Calculated properties

C3H5NTe2 (space group P-1) / rVV10 / atomic volume: 15.0 Å^3/atom
In2AlAs3 (space group Cm) / SevenNet-0 (machine-learned potential) / atomic volume: 27.5 Å^3/atom